With GLLB-SC, we obtain for an atomically thin sheet of HfZrS4 (in-plane uniaxial ε = +2%, ⊥ shortest lattice translation) a calculated band gap of 2.43 eV.

Calculations on CaMgCuS3 in P-62c, no. 190 with WC yield a calculated band gap of 0.00 eV.

Calculations on InGaAlP3 in P3m1, no. 156 (+1% biaxial strain parallel to (0001)) with HSE06@PBE yield a calculated band gap of 1.85 eV.

With HSEsol, we obtain for Hg3SeTe2 in Imm2, no. 44 (keeping the Cd3SeTe2 lattice) a calculated band gap of 0.00 eV.